rhombohedral Sc₈CS₄ in R-3m, No. 166 was studied in r2SCAN (remark: metallic, and in good metals electrons carry most of the heat), where its K/μ equals 1.60, its longitudinal sound velocity equals 6.87 km s⁻¹, its speed of sound (transverse waves) equals 4.01 km s⁻¹, its Debye sound velocity v_D equals 4.45 km s⁻¹, its Debye temp. equals 496 K and its minimum lattice thermal conductivity equals 1.2 W/m·K.